formula  system  theory  remark  shift in the hafnium 4f binding energy from its average in the interior of the monoclinic HfO2 in the structure without the defect [eV]
monoclinic-phase (001) HfO2 on top of a-SiO2  Hf atom (bonded to 6 O at 2.06 to 2.33 Å and 1 Si at 2.86 Å; 2.0 Å from the defect's centre; 0.9 Å into the monoclinic HfO2 from the interface) at an O vacancy (charge -1; spin moment 1 μB; 0.6 Å into the amorphous SiO2 from the interface) in a stack  HSE06 ΔSCF  atoms' shifts narrowly missed their lab check; one small model of the interface; the mean of any spin-split line; the frozen core made Hf's shifts 21% too large in test molecules  -1.38